{"compound": "vacancy-compensated Sr-doped HfO2 (monoclinic, P21/c) with 6.25% Sr on cation sites and 3.12% vacancies on O sites", "system": "in-plane cell vectors of the polar phase's (001) plane scaled by +2% biaxial strain, own orientation of lowest energy, one special quasi-random Hf30Sr2O62 cell", "method": "HSE06 on r2SCAN+rVV10 geometries", "remark": "not checked against measurements", "film energy relative to the polar orthorhombic phase (Pca2_1) film [meV per formula unit]": -54.4}
{"compound": "tetragonal (P42/nmc) HfO2 with Gd on 12.5% of the cation sites and compensating vacancies on 3.12% of the O sites", "system": "clamped to the polar phase's (001) plane at +2% biaxial strain, in its own lowest orientation, one quasi-random Hf28Gd4O62 cell", "method": "DFT-PBEsol", "remark": "the same calculation in r2SCAN+rVV10 missed its lab check; the tetragonal cell is distorted, and is tetragonal only on average", "film energy relative to the polar orthorhombic phase (Pca2_1) film [meV per formula unit]": -5.1}
{"compound": "polar orthorhombic (Pca21) ZrO2 with Y on 12.5% of the cation sites and compensating vacancies on 3.12% of the O sites", "system": "clamped to the polar phase's (111) plane at +2% biaxial strain, in its own lowest orientation, one quasi-random Zr28Y4O62 cell", "method": "DFT-r2SCAN", "remark": "not checked against measurements; the polar phase is strongly distorted; a more distorted form of the stress-free polar phase is lower; the best-oriented polar phase is strongly distorted", "film energy relative to the polar orthorhombic phase (Pca2_1) film [meV per formula unit]": 0.0}
{"compound": "Hf0.5Zr0.5O2:Ce (6.25 cat%) in the monoclinic P21/c phase", "system": "in-plane cell vectors of the polar phase's (001) plane scaled by +3% biaxial strain, own orientation of lowest energy, one special quasi-random Hf15Zr15Ce2O64 cell", "method": "DFT-PBEsol", "remark": "not checked against measurements", "film energy relative to the polar orthorhombic phase (Pca2_1) film [meV per formula unit]": -105.7}
{"compound": "t-HfO2:La (P42/nmc) with 6.25% La on the cation sublattice and 1.56% charge-compensating V_O on the O sublattice", "system": "in-plane cell vectors of the polar phase's (001) plane scaled by -3% biaxial strain, own orientation of lowest energy, one special quasi-random Hf30La2O63 cell", "method": "HSE06 on r2SCAN+rVV10 geometries", "remark": "the same calculation in r2SCAN+rVV10 missed its lab check; the tetragonal cell is distorted, and is tetragonal only on average", "film energy relative to the polar orthorhombic phase (Pca2_1) film [meV per formula unit]": 23.0}
{"compound": "ZrO2 (T phase, P42/nmc symmetry)", "system": "-1% biaxial strain relative to the polar phase's (011) plane, lowest-energy orientation for this phase", "method": "r2SCAN+rVV10", "remark": "this method missed its lab check", "film energy relative to the polar orthorhombic phase (Pca2_1) film [meV per formula unit]": 22.8}
{"compound": "tetragonal ZrO2 (P42/nmc) doped with nitrogen on 3.12% of the anion sites, charge-balanced by oxygen vacancies on 1.56% of the O sites", "system": "clamping: polar-phase (111) plane at +2% biaxial strain, orientation: lowest in energy for this phase, cell: Zr32O61N2", "method": "r2SCAN+rVV10", "remark": "this method missed its lab check; the tetragonal cell is distorted, and is tetragonal only on average", "film energy relative to the polar orthorhombic phase (Pca2_1) film [meV per formula unit]": 3.0}
{"compound": "polar orthorhombic (Pca21) Hf0.5Zr0.5O2 with Gd on 12.5% of the cation sites and compensating vacancies on 3.12% of the O sites", "system": "clamped to the polar phase's (111) plane at 0% biaxial strain, in its own lowest orientation, one quasi-random Hf14Zr14Gd4O62 cell", "method": "DFT-PBEsol", "remark": "not checked against measurements", "film energy relative to the polar orthorhombic phase (Pca2_1) film [meV per formula unit]": 0.0}
{"compound": "polar orthorhombic (Pca21) Hf0.5Zr0.5O2 with Ca on 6.25% of the cation sites and compensating vacancies on 3.12% of the O sites", "system": "clamped to the polar phase's (001) plane at 0% biaxial strain, in its own lowest orientation, one quasi-random Hf15Zr15Ca2O62 cell", "method": "DFT-PBEsol", "remark": "not checked against measurements", "film energy relative to the polar orthorhombic phase (Pca2_1) film [meV per formula unit]": 0.0}
{"compound": "vacancy-compensated Sr-doped Hf0.5Zr0.5O2 (monoclinic, P21/c) with 6.25% Sr on cation sites and 3.12% vacancies on O sites", "system": "in-plane cell vectors of the polar phase's (001) plane scaled by +2% biaxial strain, own orientation of lowest energy, one special quasi-random Hf15Zr15Sr2O62 cell", "method": "HSE06 on r2SCAN+rVV10 geometries", "remark": "not checked against measurements", "film energy relative to the polar orthorhombic phase (Pca2_1) film [meV per formula unit]": -62.4}
{"compound": "Pca2₁ HfO2 with 6.25% Ca on cation sites, compensated by vacancies on 3.12% of O sites", "system": "in-plane cell vectors of the polar phase's (001) plane scaled by 0% biaxial strain, own orientation of lowest energy, one special quasi-random Hf30Ca2O62 cell", "method": "DFT-PBEsol", "remark": "not checked against measurements", "film energy relative to the polar orthorhombic phase (Pca2_1) film [meV per formula unit]": 0.0}
{"compound": "Sr-substituted Pbca Hf0.5Zr0.5O2 (antipolar orthorhombic), Sr/(all cations) = 3.12%, compensating O vacancy site fraction = 1.56%", "system": "in-plane cell vectors of the polar phase's (001) plane scaled by -3% biaxial strain, own orientation of lowest energy, one special quasi-random Zr16Hf15SrO63 cell", "method": "DFT-PBEsol", "remark": "not checked against measurements", "film energy relative to the polar orthorhombic phase (Pca2_1) film [meV per formula unit]": -82.5}
{"compound": "monoclinic (P21/c) Hf0.5Zr0.5O2 with Al on 6.25% of the cation sites and Ta on 6.25% of the cation sites", "system": "clamped to the polar phase's (001) plane at 0% biaxial strain, in its own lowest orientation, one quasi-random Hf14Zr14Al2Ta2O64 cell", "method": "DFT-PBEsol", "remark": "not checked against measurements", "film energy relative to the polar orthorhombic phase (Pca2_1) film [meV per formula unit]": -40.7}
{"compound": "polar orthorhombic (Pca21) HfO2 with Ba on 6.25% of the cation sites and compensating vacancies on 3.12% of the O sites", "system": "clamped to the polar phase's (001) plane at +2% biaxial strain, in its own lowest orientation, one quasi-random Hf30Ba2O62 cell", "method": "HSE06 on r2SCAN+rVV10 geometries", "remark": "not checked against measurements", "film energy relative to the polar orthorhombic phase (Pca2_1) film [meV per formula unit]": -11.2}
{"compound": "Lu-substituted Pbca ZrO2 (antipolar orthorhombic), Lu/(all cations) = 6.25%, compensating O vacancy site fraction = 1.56%", "system": "in-plane cell vectors of the polar phase's (111) plane scaled by 0% biaxial strain, own orientation of lowest energy, one special quasi-random Zr30Lu2O63 cell", "method": "DFT-r2SCAN", "remark": "not checked against measurements", "film energy relative to the polar orthorhombic phase (Pca2_1) film [meV per formula unit]": -6.2}
{"compound": "Nd-substituted Pbca HfO2 (antipolar orthorhombic), Nd/(all cations) = 6.25%, compensating O vacancy site fraction = 1.56%", "system": "in-plane cell vectors of the polar phase's (111) plane scaled by +2% biaxial strain, own orientation of lowest energy, one special quasi-random Hf30Nd2O63 cell", "method": "DFT-r2SCAN", "remark": "not checked against measurements", "film energy relative to the polar orthorhombic phase (Pca2_1) film [meV per formula unit]": -14.8}
{"compound": "vacancy-compensated Er-doped Hf0.5Zr0.5O2 (monoclinic, P21/c) with 6.25% Er on cation sites and 1.56% vacancies on O sites", "system": "in-plane cell vectors of the polar phase's (001) plane scaled by +2% biaxial strain, own orientation of lowest energy, one special quasi-random Hf15Zr15Er2O63 cell", "method": "DFT (LDA)", "remark": "not checked against measurements", "film energy relative to the polar orthorhombic phase (Pca2_1) film [meV per formula unit]": -66.7}
{"compound": "Be-substituted Pbca ZrO2 (antipolar orthorhombic), Be/(all cations) = 3.12%, compensating O vacancy site fraction = 1.56%", "system": "in-plane cell vectors of the polar phase's (111) plane scaled by +2% biaxial strain, own orientation of lowest energy, one special quasi-random Zr31BeO63 cell", "method": "HSE06 on r2SCAN+rVV10 geometries", "remark": "not checked against measurements", "film energy relative to the polar orthorhombic phase (Pca2_1) film [meV per formula unit]": 25.3}
{"compound": "Hf0.5Zr0.5O2 (Pca2₁)", "system": "in-plane cell vectors of the polar phase's (101) plane scaled by -2% biaxial strain, own orientation of lowest energy, one special quasi-random Hf16Zr16O64 cell", "method": "DFT-r2SCAN", "remark": "not checked against measurements", "film energy relative to the polar orthorhombic phase (Pca2_1) film [meV per formula unit]": 0.0}
{"compound": "Y-substituted Pbca HfO2 (antipolar orthorhombic), Y/(all cations) = 6.25%, compensating O vacancy site fraction = 1.56%", "system": "in-plane cell vectors of the polar phase's (001) plane scaled by 0% biaxial strain, own orientation of lowest energy, one special quasi-random Hf30Y2O63 cell", "method": "r2SCAN+rVV10", "remark": "not checked against measurements", "film energy relative to the polar orthorhombic phase (Pca2_1) film [meV per formula unit]": -14.6}
{"compound": "monoclinic (P21/c) Hf0.5Zr0.5O2 with uncompensated vacancies on 3.12% of the O sites", "system": "clamped to the polar phase's (111) plane at 0% biaxial strain, in its own lowest orientation, one quasi-random Hf16Zr16O62 cell", "method": "DFT-r2SCAN", "remark": "not checked against measurements; the monoclinic phase is strongly distorted", "film energy relative to the polar orthorhombic phase (Pca2_1) film [meV per formula unit]": 34.0}
{"compound": "t-HfO2:Al (P42/nmc) with 12.5% Al on the cation sublattice and 3.12% charge-compensating V_O on the O sublattice", "system": "in-plane cell vectors of the polar phase's (111) plane scaled by -2% biaxial strain, own orientation of lowest energy, one special quasi-random Hf28Al4O62 cell", "method": "DFT (LDA)", "remark": "the same calculation in r2SCAN+rVV10 missed its lab check; a more distorted form of the stress-free polar phase is lower; the tetragonal cell is distorted, and is tetragonal only on average", "film energy relative to the polar orthorhombic phase (Pca2_1) film [meV per formula unit]": -73.9}
{"compound": "vacancy-compensated Ga-doped ZrO2 (monoclinic, P21/c) with 6.25% Ga on cation sites and 1.56% vacancies on O sites", "system": "in-plane cell vectors of the polar phase's (001) plane scaled by -1% biaxial strain, own orientation of lowest energy, one special quasi-random Zr30Ga2O63 cell", "method": "HSE06 on r2SCAN+rVV10 geometries", "remark": "not checked against measurements", "film energy relative to the polar orthorhombic phase (Pca2_1) film [meV per formula unit]": -43.8}
{"compound": "Y,Nb co-doped antipolar orthorhombic Pbca ZrO2 with 6.25% Y and 6.25% Nb on the cation sites", "system": "in-plane cell vectors of the polar phase's (001) plane scaled by +2% biaxial strain, own orientation of lowest energy, one special quasi-random Zr28Y2Nb2O64 cell", "method": "HSE06 on r2SCAN+rVV10 geometries", "remark": "not checked against measurements", "film energy relative to the polar orthorhombic phase (Pca2_1) film [meV per formula unit]": -3.5}
{"compound": "vacancy-compensated Ba-doped ZrO2 (monoclinic, P21/c) with 6.25% Ba on cation sites and 3.12% vacancies on O sites", "system": "in-plane cell vectors of the polar phase's (111) plane scaled by 0% biaxial strain, own orientation of lowest energy, one special quasi-random Zr30Ba2O62 cell", "method": "HSE06 on r2SCAN+rVV10 geometries", "remark": "not checked against measurements; the monoclinic phase is strongly distorted", "film energy relative to the polar orthorhombic phase (Pca2_1) film [meV per formula unit]": 52.2}
{"compound": "monoclinic (P21/c) HfO2 with Gd on 6.25% of the cation sites and compensating vacancies on 1.56% of the O sites", "system": "clamped to the polar phase's (111) plane at -1% biaxial strain, in its own lowest orientation, one quasi-random Hf30Gd2O63 cell", "method": "DFT-r2SCAN", "remark": "not checked against measurements; the monoclinic phase is strongly distorted", "film energy relative to the polar orthorhombic phase (Pca2_1) film [meV per formula unit]": 8.3}
{"compound": "Y,Ta co-doped antipolar orthorhombic Pbca HfO2 with 6.25% Y and 6.25% Ta on the cation sites", "system": "in-plane cell vectors of the polar phase's (001) plane scaled by 0% biaxial strain, own orientation of lowest energy, one special quasi-random Hf28Y2Ta2O64 cell", "method": "HSE06 on r2SCAN+rVV10 geometries", "remark": "not checked against measurements", "film energy relative to the polar orthorhombic phase (Pca2_1) film [meV per formula unit]": -10.1}
{"compound": "Be-substituted Pbca Hf0.5Zr0.5O2 (antipolar orthorhombic), Be/(all cations) = 3.12%, compensating O vacancy site fraction = 1.56%", "system": "in-plane cell vectors of the polar phase's (111) plane scaled by +2% biaxial strain, own orientation of lowest energy, one special quasi-random Zr16Hf15BeO63 cell", "method": "DFT-r2SCAN", "remark": "not checked against measurements", "film energy relative to the polar orthorhombic phase (Pca2_1) film [meV per formula unit]": 15.3}
{"compound": "polar o-phase (Pca21) ZrO2 containing uncompensated O vacancies at a site concentration of 1.56%", "system": "clamping: polar-phase (111) plane at 0% biaxial strain, orientation: lowest in energy for this phase, cell: Zr32O63", "method": "r2SCAN+rVV10", "remark": "not checked against measurements", "film energy relative to the polar orthorhombic phase (Pca2_1) film [meV per formula unit]": 0.0}
{"compound": "P42/nmc tetragonal ZrO2 containing 12.5% cerium on the metal sites", "system": "in-plane cell vectors of the polar phase's (001) plane scaled by 0% biaxial strain, own orientation of lowest energy, one special quasi-random Zr28Ce4O64 cell", "method": "DFT-PBEsol", "remark": "the same calculation in r2SCAN+rVV10 missed its lab check", "film energy relative to the polar orthorhombic phase (Pca2_1) film [meV per formula unit]": 11.9}
{"compound": "Pca2₁ ZrO2 with 6.25% Nd on cation sites, compensated by vacancies on 1.56% of O sites", "system": "in-plane cell vectors of the polar phase's (001) plane scaled by +2% biaxial strain, own orientation of lowest energy, one special quasi-random Zr30Nd2O63 cell", "method": "DFT-r2SCAN", "remark": "not checked against measurements", "film energy relative to the polar orthorhombic phase (Pca2_1) film [meV per formula unit]": -13.6}
{"compound": "polar orthorhombic (Pca21) Hf0.5Zr0.5O2 with Y on 12.5% of the cation sites and compensating vacancies on 3.12% of the O sites", "system": "clamped to the polar phase's (111) plane at -2% biaxial strain, in its own lowest orientation, one quasi-random Hf14Zr14Y4O62 cell", "method": "DFT-PBEsol", "remark": "not checked against measurements", "film energy relative to the polar orthorhombic phase (Pca2_1) film [meV per formula unit]": -0.3}